formula & space group & system & functional & remark & mean electron mass [m_e] \\
\hline
monoclinic Bi2Si2O7 & C2/m, monoclinic & under biaxial strain of +0.5% in the (001) plane & DFT-r2SCAN & - & 0.73 \\
CaGa2Se2Te2 & Cccm & +1.2% biaxial strain in the (001) plane & DFT-HSE06 & - & 0.34 \\
monoclinic BaAl4S7 & C2/c, monoclinic & - & DFT-PBEsol & - & 0.35 \\
monoclinic B6As5Sb & Pm, monoclinic & - & PBEsol+D3(BJ) & doubtful & 0.28 \\
orthorhombic C2Cl2FNS & P212121, orthorhombic & - & HSE06+D3 & - & 2.83 \\
monoclinic C16H6S6 & C2/c, monoclinic & - & r²SCAN+D3(BJ) & doubtful & 2.99 \\
O1-NiO2 & P-3m1 & +0.8% uniaxial strain along [1-100] & r²SCAN+rVV10 & doubtful & 0.76 \\
orthorhombic Li2HgSnS2Se2 & Fmm2, orthorhombic & - & DFT (LDA) & - & 0.15 \\
orthorhombic MgZn5S6 & C222, orthorhombic & - & DFT-r2SCAN & - & 0.21 \\
delafossite AgInO2 & R-3m, rhombohedral & - & DFT (LDA) & doubtful: the gap is so narrow that the bands may be inverted & 0.28 \\
3C-AlN & - & at p = 6 GPa & LAK & - & 0.38 \\
monoclinic C4H3Cl2NS & P21/c, monoclinic & at p = 3 GPa & DFT (LDA) & - & 1.31 \\
trigonal ScGe2BiTe5 & P3m1, trigonal & under biaxial strain of -2% in the (0001) plane & GLLB-SC & - & 0.82 \\
monoclinic Y2ZnPtO6 & C2/m, monoclinic & - & DFT-r2SCAN & doubtful & 1.66 \\
monoclinic C7H5N & Pc, monoclinic & - & HSE06+D3 & - & 2.12 \\
hexagonal GeBr2 & P63mc, hexagonal & - & r²SCAN+rVV10 & - & 0.37 \\
CsNaZnS2 & C2/c & -3% uniaxial strain along [100] & DFT-PBEsol & - & 0.25 \\
monoclinic MgCd2Cl6 & C2/m, monoclinic & - & r²SCAN+rVV10 & - & 0.42 \\
trigonal ScAl6GaP8 & P3m1, trigonal & - & DFT-PBEsol & - & 2.59 \\
monoclinic Ag5InF8 & C2/m, monoclinic & - & DFT-PBEsol & doubtful: the gap is so narrow that the bands may be inverted & 0.54 \\
Bi2SO5 & P1 & at 5 GPa & mBJ & - & 0.81 \\
triclinic C7H8O2Te & P-1, triclinic & at p = 4 GPa & HLE17 & - & 1.84 \\
cubic Ag3TlZrS4 & P-43m, cubic & under biaxial strain of -0.5% in the (001) plane & DFT-PBEsol & doubtful & 0.59 \\
monoclinic C4H9N5 & C2/c, monoclinic & under biaxial strain of -1% in the (001) plane & r²SCAN+D3(BJ) & - & 3.91 \\
alpha-N & Pa-3, cubic & at p = 0.5 GPa & DFT (LDA) & - & 1.23 \\
hexagonal Hf2N2Se & P63/mmc, hexagonal & under biaxial strain of -0.8% in the (0001) plane & DFT-PBEsol & - & 0.41 \\
rhombohedral K2CdSnI6 & R3, rhombohedral & under biaxial strain of +1% in the (0001) plane & MGGAC & - & 0.38 \\
trigonal SrSbAsO6 & P-31m, trigonal & - & AM05 & - & 0.52 \\
orthorhombic KMg2F5 & Immm, orthorhombic & constrained to the KCd2F5 lattice & DFT-PBEsol & - & 0.51 \\
kyanite (Al2SiO5) & P-1, triclinic & -2.4% [100] uniaxial strain, lateral dimensions fixed & DFT-r2SCAN & - & 0.43 \\
Y2CuAgSe4 & Pm & +2.4% biaxial strain in the (001) plane & DFT-PBEsol & - & 0.61 \\
monoclinic SrO2 & C2/c, monoclinic & applied [010]–[001] shear of +2.25% & DFT-HSE06 & doubtful: the differences between the cells may be largely numerical noise or rounding & 0.91 \\